Computed values

Within rev-vdW-DF2, Pb3Sn3S2Se4 (P-3m1) is found to have a modulus of rigidity (Hill average) of 29.02 GPa, a VRH Young's modulus of 72.77 GPa, an elastic constant C11 of 85.79 GPa, an elastic constant C12 of 24.48 GPa, an elastic constant C13 of 37.36 GPa and an elastic constant C33 of 73.28 GPa. Within MACE-MPA-0 (machine-learned potential), LaNi2SbC (Cmcm) is found to have a modulus of rigidity (Hill average) of 44.40 GPa, a VRH Young's modulus of 115.6 GPa, a Poisson's ratio (Voigt–Reuss–Hill average) of 0.301, an aggregate compressional wave velocity VP of 4.542 km s⁻¹, a polycrystalline transverse sound velocity of 2.422 km s⁻¹ and a θD from elastic constants of 312.6 K. Within PET-MAD-S 1.6 (machine-learned potential), BaMgCu2P2 (P-3m1) is found to have a modulus of rigidity (Hill average) of 37.44 GPa, a VRH Young's modulus of 96.34 GPa, an elastic constant C11 of 152.9 GPa, an elastic constant C12 of 38.56 GPa, an elastic constant C13 of 53.32 GPa and an elastic constant C33 of 93.31 GPa. Ag3NbSeTe3 (R3m) was studied in PET-OMAD-S (machine-learned potential), where its modulus of rigidity (Hill average) equals 11.01 GPa, its VRH Young's modulus equals 28.47 GPa, its elastic constant C11 equals 34.46 GPa, its elastic constant C12 equals 13.72 GPa, its elastic constant C13 equals 18.30 GPa and its elastic constant C33 equals 38.83 GPa. In2B2As3Sb (Cm) was studied in PET-OMAD-S (machine-learned potential), where its modulus of rigidity (Hill average) equals 33.29 GPa, its VRH Young's modulus equals 86.98 GPa, its Poisson's ratio (Voigt–Reuss–Hill average) equals 0.306, its empirical-model Hv equals 5.027 GPa, its aggregate compressional wave velocity VP equals 4.487 km s⁻¹ and its polycrystalline transverse sound velocity equals 2.371 km s⁻¹. Within SevenNet-0 (machine-learned potential), NaFe2IO6 (R3) is found to have a modulus of rigidity (Hill average) of 32.90 GPa, a VRH Young's modulus of 85.74 GPa, an elastic constant C11 of 148.6 GPa, an elastic constant C12 of 80.04 GPa, an elastic constant C13 of 31.68 GPa and an elastic constant C33 of 100.3 GPa. BaNiGe (P4/nmm) was studied in MACE-MPA-0 (machine-learned potential), where its modulus of rigidity (Hill average) equals 13.88 GPa, its VRH Young's modulus equals 34.55 GPa, its elastic constant C11 equals 63.45 GPa, its elastic constant C12 equals -5.65 GPa, its elastic constant C13 equals 16.10 GPa and its elastic constant C33 equals 27.46 GPa. Within SevenNet-l3i5 (machine-learned potential), Ag2Ga2SeSTe2 (C2) is found to have a modulus of rigidity (Hill average) of 13.66 GPa, a VRH Young's modulus of 37.09 GPa, a highest zone-center phonon frequency of the computed cell of 291.1 cm⁻¹, a mixing enthalpy with respect to I212121 AgGaSeTe and I212121 AgGaSTe of -1.742 meV atom⁻¹, a Poisson's ratio (Voigt–Reuss–Hill average) of 0.357 and an aggregate compressional wave velocity VP of 3.373 km s⁻¹.